Formula	Space group	Method	Result
Ba6PtAs2	C2/m	r2SCAN+rVV10	resistivity–mean free path product along the worst axis 245 ×10⁻¹⁶ Ω m²
CoPt2	Pnma	r2SCAN	resistivity–mean free path product along the worst axis 16.9 ×10⁻¹⁶ Ω m²; charge-current spin polarization Pj 37 %